First-principles data

Zr8N5 (P-4m2); r²SCAN; defect-free London length λL calculated with r2SCAN, including the spin-orbit correction if any: 74 nm; clean-limit coherence length (r2SCAN, with any SOC correction): 966 nm; product λ⟨ω²⟩ of EPC constant and mean square phonon frequency in r2SCAN, with any SOC correction: 504 meV²; ω_log (r2SCAN, with any SOC correction): 24.8 meV
Sc3AsSe2 (Immm); r²SCAN; defect-free London length λL calculated with r2SCAN, including the spin-orbit correction if any: 49 nm; ξ0 (clean limit): 3604 nm; product λ⟨ω²⟩ of EPC constant and mean square phonon frequency in r2SCAN, with any SOC correction: 163 meV²; ω_log (r2SCAN, with any SOC correction): 18.9 meV
Y4Cu2Cd3 (P2/m); r²SCAN; defect-free London length λL calculated with r2SCAN, including the spin-orbit correction if any: 70 nm; ξ0 (clean limit): 406 nm; product λ⟨ω²⟩ of EPC constant and mean square phonon frequency in r2SCAN, with any SOC correction: 73 meV²; ω_log (r2SCAN, with any SOC correction): 9.4 meV
hexagonal C40 TiSi2; r²SCAN; defect-free London length λL calculated with r2SCAN, including the spin-orbit correction if any: 45 nm; clean-limit coherence length (r2SCAN, with any SOC correction): 4939 nm; product λ⟨ω²⟩ of EPC constant and mean square phonon frequency in r2SCAN, with any SOC correction: 394 meV²; ω_log (r2SCAN, with any SOC correction): 31.4 meV